Calculated properties

HSE06+SOC gives holes in orthorhombic ZnSiN2 (Pna21) a largest ratio of power factor to scattering time at 300 K of 28 ×10¹⁰ W/(m K² s), a largest ratio of power factor to scattering time at 600 K of 58 ×10¹⁰ W/(m K² s) and a largest ratio of power factor to scattering time at 900 K of 69 ×10¹⁰ W/(m K² s).
HSE06+SOC gives negative charge carriers (e⁻) in palladium sulfate (#15) a largest ratio of power factor to scattering time at 300 K of 7.3 ×10¹⁰ W/(m K² s), a largest ratio of power factor to scattering time at 600 K of 14 ×10¹⁰ W/(m K² s) and a largest ratio of power factor to scattering time at 900 K of 16 ×10¹⁰ W/(m K² s).